First-principles data

Calculations on RhCaSi [P4/nmm] with HSE06 (remark: without LO-TO splitting) yield a highest optical phonon frequency at Γ of 356 cm⁻¹.